Simulation summary

Crystal; Symmetry; System; Theory; Remark; Result
tetragonal Pu3Si2; P4/mbm; -; PET-OMat-S (machine-learned potential); -; volume 22.5 A^3/atom
LaKSeTe; R3m; on the lattice of LaTlSeTe; HSE06; -; bulk modulus 31 GPa
triclinic ordered MgSn0.75Ge0.25As2; P1; +2% [001] uniaxial strain; HSE06; -; "maximum first-shell bond length around germanium 2.454 Å; mean transverse normal strain -0.597 %"
hexagonal Mo2Co3Ni3; P-6m2; -; r2SCAN; -; electronic density of states near the Fermi level (within about 0.2 eV) 0.906 states/eV per atom
hexagonal BaPb5; P6/mmm; -; MACE-MPA-0 (machine-learned potential); without LO-TO splitting; highest optical phonon frequency at Γ 94 cm-1
NiRu4; I4/mmm; -; PET-OMat-S (machine-learned potential); -; "Voigt–Reuss–Hill shear modulus 138.8 GPa; Young's modulus (Voigt–Reuss–Hill average) 352.7 GPa; elastic modulus C11 487.8 GPa; elastic modulus C12 84.73 GPa; elastic modulus C13 201.8 GPa; elastic modulus C33 350.9 GPa"
tetragonal Ti5TaSb2; P-4m2; -1% [001] uniaxial strain; PBEsol; -; volume 17.2 A^3/atom
monoclinic W4BC; P2/c; +1.5% (100) biaxial strain, out-of-plane dimension fixed; PBEsol; -; "electronic density of states near the Fermi level (within about 0.4 eV) 0.450 states/eV per atom; ΔE vs. the undeformed cell 12.29 meV/atom; direction-averaged in-plane stress σip (positive for tension) 10.26 GPa"